Q: What does the study of a defect (r2SCAN+rVV10, against HSE06's band edges) give for C on N's site in CuSi2N3 [Cmc21]?
A: The defect formation energy at mid-gap under the most favorable growth conditions is 2.53 eV.

Q: What does r2SCAN+rVV10 give for ZnIn2(P2S6)2 [P2, No. 3]?
A: The density is 3.22 g/cc, the energy relative to competing phases is 1 meV per atom and the cohesive energy is 3.56 eV/atom.